Simulation summary

MgZn<sub>4</sub>Se<sub>5</sub> (I-4), (100) surface, 13.5 Å film
functional: r²SCAN+D4+SOC
remark: doubtful: it includes the strain energy of another functional's geometry
specific surface energy: 0.9 J/m^2

SrTa<sub>2</sub>O<sub>6</sub> (C2/m), (010) surface, 7.7 Å film
functional: r²SCAN
specific surface energy: 1.0 J/m^2

La<sub>3</sub>Co (Pnma), (100) surface, 10.4 Å film
functional: r²SCAN+SOC
remark: doubtful: it includes the strain energy of another functional's geometry
specific surface energy: 0.9 J/m^2

Fe<sub>4</sub>PdNi<sub>7</sub> (P-1), (001) surface, 12.3 Å film
functional: PET-OMat-S (machine-learned potential)
specific surface energy: 2.2 J/m^2

ScZrRuCo (P4mm), (110) surface, 9.0 Å film
functional: MACE-MPA-0 (machine-learned potential)
specific surface energy: 1.7 J/m^2

RuNi<sub>3</sub>Cu<sub>2</sub> (P3m1), (11-20) surface, 6.3 Å film
functional: HISS
remark: doubtful: it includes the strain energy of another functional's geometry
specific surface energy: 1.6 J/m^2

ScZrTiAl (P4/nmm), (100) surface, 8.3 Å film
functional: HSE
remark: doubtful: it includes the strain energy of another functional's geometry
specific surface energy: 1.6 J/m^2

Pu<sub>2</sub>Pt (Pnma), (001) surface, 4.6 Å film
functional: GGA-PBEsol
specific surface energy: 1.1 J/m^2

CrFeSi (F-43m), (110) surface, 13.1 Å film
functional: DFT-LDA
remark: doubtful: it includes the strain energy of another functional's geometry
specific surface energy: 3.1 J/m^2

Ag<sub>2</sub>Te<sub>3</sub> (Immm), (001) surface, 9.9 Å film
functional: r²SCAN
specific surface energy: 0.2 J/m^2

RuRh4Al5 (P4/mmm), (110) surface, 6.3 Å film
functional: HSE12
remark: doubtful: it includes the strain energy of another functional's geometry
specific surface energy: 2.4 J/m^2

BaI<sub>4</sub> (P-1), (100) surface, 17.2 Å film
functional: MS1
remark: doubtful: it includes the strain energy of another functional's geometry
specific surface energy: 0.1 J/m^2

Nb<sub>4</sub>Rh (R-3m), (0001) surface, 13.8 Å film
functional: GGA-PBEsol
specific surface energy: 3.4 J/m^2

LaIr (P63/mmc), (10-10) surface, 7.7 Å film
functional: HSE
remark: doubtful: it includes the strain energy of another functional's geometry
specific surface energy: 1.0 J/m^2

NbVC (C2/m), (010) surface, 6.0 Å film
functional: PET-OMAD-S (machine-learned potential)
specific surface energy: 3.2 J/m^2

Tl<sub>2</sub>MnSnCl<sub>6</sub> (R-3), (11-20) surface, 11.1 Å film
functional: SevenNet-0 (machine-learned potential)
remark: not the ground state
specific surface energy: 0.1 J/m^2

WSTe (F-43m), (110) surface, 9.0 Å film
functional: r²SCAN
specific surface energy: 0.9 J/m^2

Ni<sub>2</sub>ZrGe<sub>2</sub> (P4/nmm), (100) surface, 5.7 Å film
functional: GGA-PBEsol
specific surface energy: 1.8 J/m^2

Y<sub>3</sub>Rh<sub>2</sub>In (P4/mmm), (110) surface, 7.2 Å film
functional: vdW-DF2
remark: doubtful: it includes the strain energy of another functional's geometry
specific surface energy: 0.9 J/m^2

IrPTe (Pca2<sub>1</sub>), (010) surface, 6.1 Å film
functional: PET-OMAD-S (machine-learned potential)
specific surface energy: 0.8 J/m^2

WRh<sub>5</sub> (Amm2), (010) surface, 4.1 Å film
functional: GGA-PBEsol
specific surface energy: 3.1 J/m^2

Cd5SSeTe3 (Cm, no. 8), (010) surface plane, 8.9 Å thick
functional: HSE
specific surface energy: 0.2 J/m^2

Ti<sub>3</sub>VC<sub>2</sub>N<sub>2</sub> (Cm), (010) surface, 5.9 Å film
functional: HISS
remark: doubtful: it includes the strain energy of another functional's geometry
specific surface energy: 3.4 J/m^2

ZnSe (R3m), (11-20) surface, 4.0 Å film
functional: HISS
remark: doubtful: it includes the strain energy of another functional's geometry
specific surface energy: 0.3 J/m^2
experiment: ZnSe (F-43m): surface energy = 0.6 J/m² ((110) face, fracture energy, fracture experiments)

AcHO<sub>2</sub> (P2<sub>1</sub>/m), (100) surface, 4.3 Å film
functional: DFT-LDA
remark: doubtful: it includes the strain energy of another functional's geometry
specific surface energy: 0.6 J/m^2

Pb<sub>3</sub>S<sub>2</sub>I<sub>2</sub> (C2/m), (001) surface, 16.2 Å film
functional: GGA-PBEsol
specific surface energy: 0.1 J/m^2

Fr<sub>2</sub>Na<sub>3</sub>I<sub>5</sub> (C2/m), (010) surface, 4.9 Å film
functional: PET-MAD-S 1.6 (machine-learned potential)
specific surface energy: 0.2 J/m^2

BaZnSi (P6<sub>3</sub>/mmc), (11-20) surface, 4.3 Å film
functional: HSE
remark: doubtful: it includes the strain energy of another functional's geometry
specific surface energy: 0.7 J/m^2

TiTa<sub>2</sub>C<sub>2</sub> (C2/c), (110) surface, 8.8 Å film
functional: r²SCAN
specific surface energy: 3.5 J/m^2

CdS (R3m), (11-20) surface, 6.2 Å film
functional: GAM
remark: doubtful: it includes the strain energy of another functional's geometry
specific surface energy: 0.4 J/m^2

CaPtSi (P2<sub>1</sub>/c), (010) surface, 11.5 Å film
functional: r²SCAN
specific surface energy: 1.1 J/m^2

Hf<sub>4</sub>CoP (P4/mcc), (101) surface, 8.1 Å film
functional: HSE
remark: doubtful: it includes the strain energy of another functional's geometry
specific surface energy: 1.9 J/m^2